Simulation summary

With PBEsol ΔSCF on r2SCAN+rVV10 geometries, we obtain for a surface Co atom (bonded to 9 Co, and to C of the adsorbate; level with the adsorbate-free surface's top heavy atom; one of 3 alike) beside reacted SiMe3Cl (split into C2H6Si (on Co), CH3 (on Co) and Cl (on Co)) on pristine cobalt (0001) substrate (coverage 1.19 × 10¹⁴ cm⁻²) (remark: its lab check passed, but had no case like this; its calibration, in a metal, may not carry over; other products may be lower; about the mean of a spin-split line) a Co 2p3/2 core-level binding energy (CLBE, Fermi-level reference, aligned to one measured peak) of 778.21 eV.
With r2SCAN ΔSCF on r2SCAN+rVV10 geometries, we obtain for the clean CoSi2(111) surface with Si–Co–Si trilayer termination (remark: its lab check passed, but had no case like this; its calibration, in a metal, may not carry over) a Co 2p3/2 XPS peak position in the bulk (interior line, binding energy from the Fermi level, calibrated to one measured peak) of 778.54 eV.